DFT results

| formula | case | theory | remark | result |
|---|---|---|---|---|
| monoclinic HfO2 | C–Ta complex (C_O–Ta_Hf), charge -2, spin 1/2, on the O site with 4 Hf at a mean 2.20 Å, about C1 symmetry, nucleus: Ta with 1 C at 2.03 Å and 6 O at 2.08 to 2.28 Å, part of the defect and with the most spin | HSE06 | transition-metal guests' couplings missed their lab check; much of the isotropic part may be the PAW potential's error; the PAW potential made test molecules' isotropic parts too large; the orbital term is left out, and may be large; the isotropic part lacks core polarization; in a test radical the isotropic part was over 25% off the all-electron value | isotropic hyperfine coupling constant of ¹⁸¹Ta -429 MHz |
| monolayer MoS2, after adsorbing 1.4 H per nm² | removal of one surface atom as H2S(g), 1.40 nm² cell | r2SCAN+rVV10 | not checked against measurements; an upper bound | removal energy of the most easily removed site found, with surface species providing any ligands 0.28 eV |
| amorphous 1:1:4 indium-gallium-zinc oxide | O atom (of a hydroxyl; neighbours Ga at 1.87 Å (which has 4 O), Ga at 1.94 Å (5 O); H at 0.990 Å; 0.99 Å from the defect) at interstitial H (charge +1; as a hydroxyl; nearest metals Zn at 2.3 Å, Ga at 2.4 Å, Zn at 2.5 Å, Ga at 2.6 Å and Zn at 3.1 Å) | r2SCAN ΔSCF | a learned potential made the glass; includes a lasting rearrangement of the glass; without the cell's charged background, about 0.2 eV higher per unit of positive charge | O 1s binding energy relative to the average for oxygen in the defect-free film 1.66 eV |
| wurtzite ZnO with 8.33% of the anions replaced by S | unstressed, Zn48O44S4 simulation cell, polarization switching of 48 f.u. along the lowest unconstrained path identified | HSE06 on r2SCAN+rVV10 geometries | - | calculated band gap (at the transition state) 2.5 eV |